First-principles data

| Crystal | Space group | System | Method | Remark | Result |
|---|---|---|---|---|---|
| monoclinic YGaAl2N4 | C2/m | (0 1 0) facet, thickness t = 6.1 Å | r2SCAN meta-GGA | - | CBM depth below vacuum 2.39 eV |
| Ga3AsN2 | Cmc21 | - | rev-vdW-DF2 | doubtful: it includes the strain energy of another functional's geometry | E_f -0.30 eV per atom |
| triclinic Bi3SbSeTe5 | P1 | lead on the bismuth site (next to 1 Se and 5 Te), 1 in every 9 substituted | PBE+D3(BJ) | - | lattice constant a 4.319 Å; b 7.450 Å; c-axis lattice parameter 10.33 Å; mean distance between the dopant and its 6 nearest neighbours 3.153 Å; relative change in mean atomic volume -0.777 % |
| Cs2NaFeF6 | Fm-3m | (110) surface, 6.1 Å film | DFT (PBEsol) | - | net magnetic moment μ 0.50 μB/atom |